Calculated properties

- gas-phase reaction TiCp2(OiPr)2 → TiCp2(OH)(OiPr) + propene: transition-state theory on r²SCAN-D4//PBE0-D3(BJ) (remark: not checked against measurements) common logarithm of the unimolecular rate coefficient in the high-pressure limit (s⁻¹), 200 °C -13.5, common logarithm of the unimolecular rate coefficient in the high-pressure limit (s⁻¹), 300 °C -8.8, common logarithm of the unimolecular rate coefficient in the high-pressure limit (s⁻¹), 400 °C -5.4
- gas-phase reaction SnH3Br → SnH2 + HBr: transition-state theory on r²SCAN-D4//PBE0-D3(BJ) (remark: not checked against measurements; the saddle lies below the separated products) common logarithm of the unimolecular rate coefficient in the high-pressure limit (s⁻¹), 200 °C -5.0, common logarithm of the unimolecular rate coefficient in the high-pressure limit (s⁻¹), 300 °C -1.6, common logarithm of the unimolecular rate coefficient in the high-pressure limit (s⁻¹), 400 °C 0.7
- gas-phase reaction BiH2(NEtMe) → BiH2(NHMe) + C2H4: transition-state theory on PBE0-D3(BJ) (remark: not checked against measurements) common logarithm of the unimolecular rate coefficient in the high-pressure limit (s⁻¹), 200 °C -13.1, common logarithm of the unimolecular rate coefficient in the high-pressure limit (s⁻¹), 300 °C -8.4, common logarithm of the unimolecular rate coefficient in the high-pressure limit (s⁻¹), 400 °C -5.2
- gas-phase reaction ZnH(SMe) → Zn + MeSH: transition-state theory on ωB97M-V//PBE0-D3(BJ) (remark: not checked against measurements; spin-contaminated) common logarithm of the unimolecular rate coefficient in the high-pressure limit (s⁻¹), 200 °C -16.2, common logarithm of the unimolecular rate coefficient in the high-pressure limit (s⁻¹), 300 °C -11.0, common logarithm of the unimolecular rate coefficient in the high-pressure limit (s⁻¹), 400 °C -7.3
- gas-phase reaction Li(NEtMe) → LiH + MeN=CHMe: transition-state theory on r²SCAN-D4//PBE0-D3(BJ) (remark: not checked against measurements; the saddle lies below the separated products) common logarithm of the unimolecular rate coefficient in the high-pressure limit (s⁻¹), 200 °C 2.3, common logarithm of the unimolecular rate coefficient in the high-pressure limit (s⁻¹), 300 °C 4.9, common logarithm of the unimolecular rate coefficient in the high-pressure limit (s⁻¹), 400 °C 6.8
- the gas-phase reaction BEtCl2 → BHCl2 + C2H4: transition-state theory on r²SCAN-D4//PBE0-D3(BJ) (remark: not checked against measurements) common logarithm of the unimolecular rate coefficient in the high-pressure limit (s⁻¹), 200 °C -7.4, common logarithm of the unimolecular rate coefficient in the high-pressure limit (s⁻¹), 300 °C -3.9, common logarithm of the unimolecular rate coefficient in the high-pressure limit (s⁻¹), 400 °C -1.4
- gas-phase reaction SnCl3(NiPr2) → SnCl3(NHiPr) + propene: transition-state theory on PBE0-D3(BJ) (remark: not checked against measurements) common logarithm of the unimolecular rate coefficient in the high-pressure limit (s⁻¹), 200 °C -15.2, common logarithm of the unimolecular rate coefficient in the high-pressure limit (s⁻¹), 300 °C -10.2, common logarithm of the unimolecular rate coefficient in the high-pressure limit (s⁻¹), 400 °C -6.7
- gas-phase reaction In(NHtBu)3 → In(NH2)(NHtBu)2 + Me2C=CH2: transition-state theory on PBE0-D3(BJ) (remark: not checked against measurements) common logarithm of the unimolecular rate coefficient in the high-pressure limit (s⁻¹), 200 °C -14.9, common logarithm of the unimolecular rate coefficient in the high-pressure limit (s⁻¹), 300 °C -10.0, common logarithm of the unimolecular rate coefficient in the high-pressure limit (s⁻¹), 400 °C -6.6
- gas-phase reaction SiF3(OMe) → SiHF3 + HCHO: transition-state theory on PBE0-D3(BJ) (remark: not checked against measurements) common logarithm of the unimolecular rate coefficient in the high-pressure limit (s⁻¹), 200 °C -23.7, common logarithm of the unimolecular rate coefficient in the high-pressure limit (s⁻¹), 300 °C -17.3, common logarithm of the unimolecular rate coefficient in the high-pressure limit (s⁻¹), 400 °C -12.8
- gas-phase reaction Ti(iPr)Cl3 → TiHCl3 + propene: transition-state theory on ωB97M-V//PBE0-D3(BJ) (remark: not checked against measurements; the saddle lies below the separated products) common logarithm of the unimolecular rate coefficient in the high-pressure limit (s⁻¹), 200 °C -2.4, common logarithm of the unimolecular rate coefficient in the high-pressure limit (s⁻¹), 300 °C 0.3, common logarithm of the unimolecular rate coefficient in the high-pressure limit (s⁻¹), 400 °C 2.2
- the gas-phase reaction AsH2(NEtMe) → AsH3 + MeN=CHMe: transition-state theory on PBE0-D3(BJ)//ωB97M-V (remark: not checked against measurements) common logarithm of the unimolecular rate coefficient in the high-pressure limit (s⁻¹), 200 °C -14.4, common logarithm of the unimolecular rate coefficient in the high-pressure limit (s⁻¹), 300 °C -9.6, common logarithm of the unimolecular rate coefficient in the high-pressure limit (s⁻¹), 400 °C -6.1
- gas-phase reaction SiH2Me2 → SiMe2 + H2: transition-state theory on r²SCAN-D4//PBE0-D3(BJ) (remark: not checked against measurements) common logarithm of the unimolecular rate coefficient in the high-pressure limit (s⁻¹), 200 °C -15.4, common logarithm of the unimolecular rate coefficient in the high-pressure limit (s⁻¹), 300 °C -10.4, common logarithm of the unimolecular rate coefficient in the high-pressure limit (s⁻¹), 400 °C -6.8
- gas-phase reaction Si(iPr)Cl3 → SiHCl3 + propene: transition-state theory on ωB97M(2)//PBE0-D3(BJ) (remark: not checked against measurements) common logarithm of the unimolecular rate coefficient in the high-pressure limit (s⁻¹), 200 °C -25.9, common logarithm of the unimolecular rate coefficient in the high-pressure limit (s⁻¹), 300 °C -19.1, common logarithm of the unimolecular rate coefficient in the high-pressure limit (s⁻¹), 400 °C -14.3
- gas-phase reaction V(NtBu)(OtBu)3 → V(NtBu)(OH)(OtBu)2 + Me2C=CH2: transition-state theory on ωB97M-V//PBE0-D3(BJ) (remark: not checked against measurements) common logarithm of the unimolecular rate coefficient in the high-pressure limit (s⁻¹), 200 °C -10.0, common logarithm of the unimolecular rate coefficient in the high-pressure limit (s⁻¹), 300 °C -5.7, common logarithm of the unimolecular rate coefficient in the high-pressure limit (s⁻¹), 400 °C -2.7
- the gas-phase reaction Si(NHiPr)(OMe)3 → Si(NH2)(OMe)3 + propene: transition-state theory on ωB97M(2)//PBE0-D3(BJ) (remark: not checked against measurements) common logarithm of the unimolecular rate coefficient in the high-pressure limit (s⁻¹), 200 °C -20.7, common logarithm of the unimolecular rate coefficient in the high-pressure limit (s⁻¹), 300 °C -14.8, common logarithm of the unimolecular rate coefficient in the high-pressure limit (s⁻¹), 400 °C -10.6
- gas-phase reaction SiH3(NMe2) → SiH4 + MeN=CH2: transition-state theory on ωB97M-V//PBE0-D3(BJ) (remark: not checked against measurements) common logarithm of the unimolecular rate coefficient in the high-pressure limit (s⁻¹), 200 °C -23.3, common logarithm of the unimolecular rate coefficient in the high-pressure limit (s⁻¹), 300 °C -16.9, common logarithm of the unimolecular rate coefficient in the high-pressure limit (s⁻¹), 400 °C -12.4
- the gas-phase reaction La(OtBu)3 → La(OH)(OtBu)2 + Me2C=CH2: transition-state theory on r²SCAN-D4//PBE0-D3(BJ) (remark: not checked against measurements) common logarithm of the unimolecular rate coefficient in the high-pressure limit (s⁻¹), 200 °C -15.4, common logarithm of the unimolecular rate coefficient in the high-pressure limit (s⁻¹), 300 °C -10.3, common logarithm of the unimolecular rate coefficient in the high-pressure limit (s⁻¹), 400 °C -6.8
- gas-phase reaction Hf(NHEt)(NMe2)3 → Hf(NH2)(NMe2)3 + C2H4: transition-state theory on r²SCAN-D4//PBE0-D3(BJ) (remark: not checked against measurements) common logarithm of the unimolecular rate coefficient in the high-pressure limit (s⁻¹), 200 °C -16.3, common logarithm of the unimolecular rate coefficient in the high-pressure limit (s⁻¹), 300 °C -11.2, common logarithm of the unimolecular rate coefficient in the high-pressure limit (s⁻¹), 400 °C -7.5
- gas-phase reaction Ta(NtBu)(NMe2)3 → Ta(NtBu)H(NMe2)2 + MeN=CH2: transition-state theory on ωB97M(2)//PBE0-D3(BJ) (remark: not checked against measurements; the saddle lies below the separated products) common logarithm of the unimolecular rate coefficient in the high-pressure limit (s⁻¹), 200 °C -7.5, common logarithm of the unimolecular rate coefficient in the high-pressure limit (s⁻¹), 300 °C -3.9, common logarithm of the unimolecular rate coefficient in the high-pressure limit (s⁻¹), 400 °C -1.3
- the gas-phase reaction SeH(NHtBu) → SeH(NH2) + Me2C=CH2: transition-state theory on ωB97M-V//PBE0-D3(BJ) (remark: not checked against measurements; unsure, as CCSD(T) disagrees) common logarithm of the unimolecular rate coefficient in the high-pressure limit (s⁻¹), 200 °C -18.1, common logarithm of the unimolecular rate coefficient in the high-pressure limit (s⁻¹), 300 °C -12.6, common logarithm of the unimolecular rate coefficient in the high-pressure limit (s⁻¹), 400 °C -8.6
- gas-phase reaction GeH3(OtBu) → GeH2 + tBuOH: transition-state theory on PBE0-D3(BJ) (remark: not checked against measurements) common logarithm of the unimolecular rate coefficient in the high-pressure limit (s⁻¹), 200 °C -11.3, common logarithm of the unimolecular rate coefficient in the high-pressure limit (s⁻¹), 300 °C -7.0, common logarithm of the unimolecular rate coefficient in the high-pressure limit (s⁻¹), 400 °C -3.9
- gas-phase reaction SnH3(OMe) → SnH4 + HCHO: transition-state theory on r²SCAN-D4//PBE0-D3(BJ) (remark: not checked against measurements) common logarithm of the unimolecular rate coefficient in the high-pressure limit (s⁻¹), 200 °C -10.8, common logarithm of the unimolecular rate coefficient in the high-pressure limit (s⁻¹), 300 °C -6.7, common logarithm of the unimolecular rate coefficient in the high-pressure limit (s⁻¹), 400 °C -3.7
- gas-phase reaction SnH3(iBu) → SnH2 + isobutane: transition-state theory on ωB97M(2)//PBE0-D3(BJ) (remark: not checked against measurements) common logarithm of the unimolecular rate coefficient in the high-pressure limit (s⁻¹), 200 °C -12.4, common logarithm of the unimolecular rate coefficient in the high-pressure limit (s⁻¹), 300 °C -7.9, common logarithm of the unimolecular rate coefficient in the high-pressure limit (s⁻¹), 400 °C -4.7
- the gas-phase reaction Si(OMe)3(OiPr) → SiH(OMe)3 + Me2CO: transition-state theory on ωB97M(2)//PBE0-D3(BJ) (remark: not checked against measurements) common logarithm of the unimolecular rate coefficient in the high-pressure limit (s⁻¹), 200 °C -20.0, common logarithm of the unimolecular rate coefficient in the high-pressure limit (s⁻¹), 300 °C -14.2, common logarithm of the unimolecular rate coefficient in the high-pressure limit (s⁻¹), 400 °C -10.1